| Formula | Symmetry | Case | Method | Remark | Electron band mass [m_e] |
|---|---|---|---|---|---|
| K₂BiAsSnS₆ | P3 | (0001) biaxial strain, ε∥ = +3%, ε⊥ = 0 | DFT (r2SCAN) | - | 0.69 |
| PtPdSe₂S₂ | P2₁/c | (001) biaxial strain, ε = -0.8% | DFT (LDA) | doubtful: the k-points may have missed a band edge, or a crossing of bands | 0.61 |
| YInB2N4 | P2/m | - | WC | - | 0.42 |
| AlTaO4 | Cmc21 | +0.75% biaxial strain in the (001) plane | DFT-PBE | doubtful | 2.14 |
| InGa₃O₆ | Cm | (010) biaxial strain, ε = -3% | DFT (r2SCAN) | - | 0.24 |
| Suzuki phase Li₆MgF₈ | - | - | PBEsol+D3(BJ) | - | 0.74 |
| InScO₃ | R3m | - | DFT-PBEsol | - | 0.29 |
| SbNbC₂ | R3m | - | DFT (LDA) | - | 0.40 |
| Tl₂LiSbI₆ | Fm3̄m | lattice fixed to that of Cs₂LiSbI₆ | DFT (r2SCAN) | - | 0.38 |
| RbLaHf₂S₆ | P4/mmm | - | DFT-PBEsol | - | 0.24 |
| ilmenite-type CdSnO₃ | - | (112̄0) biaxial strain, ε∥ = +4.5%, ε⊥ = 0 | DFT-PBEsol | - | 0.13 |
| Zn₅S₄Se | I4̄m2 | - | mBJ | - | 0.25 |
| GeBiSbTe4 | - | sheet, -1.5% uniaxial strain along a shortest lattice vector | DFT-PBEsol | - | 0.10 |
| Cd₂HgF₆ | P3̄m1 | (0001) biaxial strain, ε∥ = +3%, ε⊥ = 0 | DFT (r2SCAN) | - | 0.42 |
| GaScBN₃ | P3m1 | lattice fixed to that of GaAlBN₃ | DFT (r2SCAN) | - | 0.86 |
| tetragonal LaOCl | P4/nmm | - | DFT-PBE | - | 0.89 |
| SiGe5N8 | Pm | -0.75% uniaxial strain along [001] | DFT-PBEsol | - | 0.29 |
| Na₃V₆N₁₁ | P4bm | - | r²SCAN+rVV10 | - | 1.59 |
| MoSeTe | R3m | - | LDA (VWN) | - | 0.53 |
| HfZrSe₄ | - | 2D form, uniaxially strained in-plane by +1.2%, normal to a shortest lattice vector | DFT-PBE | doubtful | 0.31 |
| Li4NH | I41/a | +2% biaxial strain in the (100) plane | DFT (r2SCAN) | - | 0.51 |
| hexagonal InGaO3 | P63/mmc | -2% biaxial strain in the (0001) plane | mBJ | - | 0.32 |
| WMoS₂Se₂ | P6̄m2 | - | GFN1-xTB (tight binding) | - | 0.59 |
| Mo₄SeTe₇ | P3m1 | - | DFT-PBE | doubtful | 0.84 |